First-principles data

We ran DFT-r2SCAN on As2 Co1 Hf3 Ti3 in P-62m, no. 189 and found that its density of states at the Fermi level with spin-orbit coupling is 0.76 per eV per atom.